## α-gallia in R-3c, #167, substitutional platinum impurity at the gallium site (PtGa)
DD-RSH-CAM results
remark: a lower state may be missing
PL FWHM (300 K, hole capture, initial charge 0): 0.82 eV

## CuAu-ordered GaAlAs2 in P-4m2, Cr on Al's site, an ordered alloy
HSE06 results
remark: this method missed its lab check on levels
full width at half maximum of the emission band at 300 K for electron capture at charge 0: 0.24 eV

## GeSi3 in P-4m2, #115, carbon at an interstitial site (C(i)), an ordered alloy
HSE06 results
remark: a lower state may be missing; this method missed its lab check on levels
full width at half maximum of the emission band at 300 K for electron capture at charge +1: 0.20 eV

## 4H-silicon carbide, substitutional cadmium impurity at the carbon site (CdC), on the 2b site with 4 Si neighbours at a mean 1.88 Å
DD-RSH-CAM results
full width at half maximum of the emission band at 300 K for electron capture at charge +2: 0.33 eV

## cubic SrTiO3 in Pm-3m, Al on Sr's site
DD-RSH-CAM results
remark: this method missed its lab check on levels
PL FWHM (300 K, hole capture, initial charge 0): 0.75 eV

## GaAl7N8 in Cm, #8, substitutional cadmium impurity at the aluminum site (CdAl), an ordered alloy, on the 2a site with 4 N neighbours at a mean 1.90 Å
HSE06 results
remark: a lower state may be missing; not checked against measurements
full width at half maximum of the emission band at 300 K for electron capture at charge 0: 0.51 eV

## bixbyite yttrium(III) oxide, substitutional niobium impurity at the yttrium site (NbY), on the 8a site with 6 O neighbours at a mean 2.28 Å
HSE06 results
PL FWHM (300 K, hole capture, initial charge +1): 0.71 eV

## ferroelectric LiNbO3 in R3c, interstitial P
DD-RSH-CAM results
remark: a lower state may be missing; this method missed its lab check on levels
PL FWHM (300 K, hole capture, initial charge +2): 0.67 eV